We ran RPBE ΔSCF on r2SCAN+rVV10 geometries on a surface Cu atom (bonded to 9 Cu, and to In of the adsorbate; level with the adsorbate-free surface's top heavy atom; one of 3 alike) beside intact adsorbed InMe3 on pristine copper (111) substrate (adsorbate coverage of 1.14 per nm²) (remark: its lab check passed, but had no case like this; at best metastable, as a reacted form is lower) and found that its core-level Cu 2p3/2 binding energy (from the Fermi level, calibrated to one measured line) is 932.64 eV and its core-level Cu 2p3/2 binding-energy shift (relative to the substrate's own line) is -0.17 eV.